Simulation summary

At the DD-RSH-CAM with spin-orbit coupling level, Rb<sub>3</sub>Sb<sub>2</sub>Br<sub>9</sub> (P-3m1, #164) (using the r2SCAN-rVV10 relaxed structure) shows a theoretical band gap of 2.94 eV. Measurements on it find an optical gap of 2.48 eV. At the DFT (LDA) level, MgAl2O4 spinel (Fd-3m) (remark: of the electrons alone, at long wavelengths) shows a refractive index of 1.75 and a birefringence of 0.000. Experiment gives it a refractive index of 1.72 (cubic spinel, ceramic). At the DFT-HSE06 level, Al<sub>2</sub>CuO<sub>4</sub> spinel (remark: in its own antiferromagnetic order) shows a net moment of 0.00 μB per atom. According to HSEsol, zinc-blende CdSe (F-43m) has a theoretical least direct gap of 1.41 eV. Measurements on CdSe (F-43m) find a band gap of 1.68 eV (zincblende, 300 K, direct).